Calculated properties

Q: What does PET-OMAD-S (machine-learned potential) give for cubic TaC (at 7.5 GPa)?
A: The longitudinal speed of sound in a polycrystal is 6.083 km/s, the transverse speed of sound in a polycrystal is 3.306 km/s and the elastic Debye temperature is 498.4 K.
When TaC (Fm-3m) at ambient pressure is measured, the Debye temperature is 616 K (calorimetric, per gram-atom of alloy, low-temperature heat capacity).

Task: estimate the revPBE result for anatase TiO₂ (at 7.5 GPa).
Answer: mean electron effective mass 0.55 electron masses
When TiO2 (anatase, I41/amd) at ambient pressure is measured, the electron mass is 1 m_e (smallest effective mass, slightly oxygen-deficient).

Q: What does DFT (PBEsol) give for Zr₂Ag (I4/mmm) (+0.75% biaxial strain in the (001) plane)?
A: The density of states within about 0.2 eV of the Fermi level is 0.597 states/eV per atom, the mean Fermi velocity is 4.182 10⁵ m/s, the Drude plasma energy (mean over directions) is 4.045 eV, the Drude plasma energy (in the basal plane) is 3.873 eV, the Drude plasma energy (along c) is 4.370 eV and the resistivity times mean free path, ρλ (mean over directions) is 15.12 10⁻¹⁶ Ω m².

Q: What does DFT (PBEsol) give for Hf₂VTiN₄ (I4/mmm) (remark: not the ground state; without LO-TO splitting)?
A: The highest zone-center phonon frequency is 642 cm⁻¹.